Sr3MoTe5 (Amm2, no. 38) by r2SCAN meta-GGA → volume 36.2 Å³ per atom